Computed values

Crystal; System; Theory; Remark; Et − Ev (+2/0), Si0.75Ge0.25 [eV]; Thermodynamic transition level (+2/0), energy below the conduction band edge of Si0.75Ge0.25 [eV]; +2/0 CTL referenced to the VBM of amorphous SiO2 [eV]; Depth of the (+2/0) defect level below the conduction band edge of amorphous SiO2 [eV]
an O vacancy near the interface of SiO2 on Si0.75Ge0.25(110) strained to Si; 2.6 Å into the amorphous SiO2 from interface 2, at a site bonded to 2 Si; HSE06; "one site in one model; one charge is only metastable; its rebonding leaves an atom further out short of a bond; this method missed its lab check"; -0.65; 1.55; 3.21; 4.26